| crystal | space group | system | theory | remark | result |
|---|---|---|---|---|---|
| Zn4SeS3 | P-43m | W on Zn's site, an ordered alloy | r2SCAN | this charge state isn't settled | Bader charge of the W atom in charge state +1 1.36 e; Bader charge of the W atom in charge state -1 1.02 e |
| α-quartz SiO2(10-10) with 7.6 vicinal silanols per nm², after replacing 5.3 OH per nm² by F | - | reaction OH(surface) + 1/2 F2(g) → F(surface) + 1/2 O2(g) + 1/2 H2(g), 1.31 nm² cell | RPBE//r2SCAN+rVV10 | not checked against measurements | avg. reaction energy, zero to current coverage -0.61 eV |
| aqueous Si-Si bond oxidation reaction SiH2(SiH3)-SiH3 + H2O2 (cluster model of silicon) | - | no further explicit waters, etchant at 1 mol/L, one-step oxidation | DLPNO-CCSD(T)/CBS//B3LYP-D4 plus ωB97M-V/SMD solvation | this method missed its lab check; another saddle is lower in this method | Δ‡G at 25 °C (greatest increase from the reactants or any preceding local minimum) 168.1 kJ mol⁻¹; log10 of the per-bond transition state theory rate in s⁻¹ at 25 °C in 1 M etchant -16.7 |
| vacant O site in amorphous In–W–Zn oxide (In:W:Zn = 3:1:2) | - | mean over 4 sites with 1 In + 1 Zn around the O site | HSE06 | a learned potential made the glass; not checked against measurements | lowest single-hop barrier, charge +2, vacancy moving 0.65 eV |
| V_O near the HfO2/GaN(0001) interface | - | 3.7 Å into the amorphous HfO2 from interface 1, the Ga face, (0001), of GaN against HfO2, at a site bonded to 3 Hf | HISS | one site in one model; includes a wider rearrangement of the stack; not converged with the cell's size; a lower structure may be missing; the same calculation in HSE06 missed its lab check | effective correlation energy U_eff at charge state +1 0.60 eV |
| isolated SnO2(100) slab of 2 cation planes built from the α-PbO2-like Pbcn phase | - | indexed on a 4.7 × 5.7 × 5.2 Å cell, bare | r2SCAN+rVV10 | not checked against measurements; the k-mesh can miss a band edge | E_vac − E_CBM(bulk) averaged over both faces 6.67 eV |
| SiO2 on Si0.5Ge0.5(001) strained to Si | - | Si dangling bond (backed by two Si and one Ge, a centre of the Pb family) near the interface, 0.9 Å into the Si0.5Ge0.5 from interface 1, total charge 0, reaction: Si-F + H2O → Si-OH + HF | r2SCAN | one path at one site in one model; the reactants have a lower arrangement; only H's modes are counted, with one too many at the saddle; not checked against measurements | ΔZPE of the forward barrier for H -0.093 eV; ZPE(TS) − ZPE(initial state), D isotope -0.066 eV; ΔE_ZPE,rev (H) -0.067 eV; zero-point contribution to the barrier of the back reaction with deuterium -0.047 eV; ZPE correction to the reaction energy (H) -0.026 eV; ZPE correction to the reaction energy (D) -0.018 eV |
| HfZrO4 | Pc | La on Hf's site next to La on Zr's site, polar orthorhombic phase, Hf and Zr in alternate (001) planes, charge -1, spin 1/2, about C1 symmetry, nucleus: Hf with 7 O at 1.99 to 2.23 Å, 2.21 Å from the atom with the most spin | HSE06 | this charge is never the stable one; the defect's images may have set the spin's place; the isotropic part lacks core polarization | ¹⁷⁷Hf principal hyperfine coupling constant (smallest in magnitude) -22.5 MHz; intermediate-magnitude principal value of the ¹⁷⁷Hf hyperfine tensor -23.6 MHz; ¹⁷⁷Hf HFC principal value Aii (greatest in magnitude) -25.4 MHz |
| uncoated ZrN(100) substrate | - | ordered monolayer of the thiol C18H38S (R-SH → RS* + ½ H2, R = octadecyl), 3.18 molecules per nm², 1 per cell | optB88-vdW on rev-vdW-DF2 geometries | this kind of calculation missed its lab check; such changes were mostly too negative; noisy by about 0.05 eV | change in work function after coating (Δφ) 0.88 eV |
| amorphous indium-zinc oxide (1:2 In:Zn) | - | O atom (bonded to 2 In and 2 Zn; 2.59 Å from the defect) at interstitial H (charge +1; as a hydroxyl; nearest metals Zn at 2.3 Å, In at 2.7 Å, Zn at 2.8 Å, In at 2.9 Å and Zn at 3.0 Å) | r2SCAN | not checked against measurements; a learned potential made the glass; includes a lasting rearrangement of the glass; without the cell's charged background, about 0.2 eV higher per unit of positive charge; with the core hole its sign may differ | O 1s binding energy shift in the initial-state approximation, relative to the O mean in the pristine film -0.23 eV; initial-state contribution to the O 1s binding energy shift, referenced to the same atom with no defect present -0.14 eV |
| cyclic CCCHCHCHCH adsorbed on the Ir(100) surface | - | - | RPBE//rev-vdW-DF2 | the same calculation in rev-vdW-DF2 missed its lab check | ΔEf [CH4(g)/H2(g) reference] 6.88 eV |
| trimolybdenum silicide | Pm-3n | Mn_Mo | RPBE on r2SCAN geometries | not checked against measurements | Mn impurity formation energy, referenced to bulk Mn and bulk Mo 0.47 eV |
| hydroxylated anatase TiO2(001), with 4.7 terminal OH per nm² | - | N atom (in C10H31N5Ta; bonded to 2 C and Ta; one of 4 alike) of reacted Ta(NMe2)5 (turned into C10H31N5Ta (with H from the slab, on O)), coverage 0.78 per nm² | r2SCAN ΔSCF on r2SCAN+rVV10 geometries | its lab check passed, but had no case like this; the real surface's full reconstruction is left out; other products may be lower | binding energy Eb of the nitrogen 1s level with respect to the vacuum level of the surface without adsorbates (calibrated to one measured line) 402.87 eV |
| Mo atom dissolved interstitially in amorphous SrTiO3 | - | Fermi level at mid-gap | r2SCAN+rVV10 on r2SCAN geometries | not checked against measurements; a learned potential made the glass | thermodynamically stable charge state 4 e |
| gaseous Ru(dmbd)(CO)2 | - | name: dicarbonyl(2,3-dimethylbutadiene)ruthenium | binary-encounter-Bethe (BEB) theory on G0W0 levels//ωB97X-D3(BJ) | not checked against measurements | total electron ionization (EI) cross-section maximum 29.1 Å²; electron energy at which the ionization cross section peaks 76 eV |
| CuAl2 | I4/mcm | free-standing 0.75 nm thick (101) film, 12 atomic layers, both faces Al-terminated and cut 0.34 Å above the next Cu layer, with 4.3 Cl atoms/nm² adsorbed in an ordered layer on the top face | RPBE on rescaled r2SCAN geometries | not checked against measurements | adsorption energy per Cl atom relative to ½ Cl2 (negative = bound, no ZPE) -2.09 eV |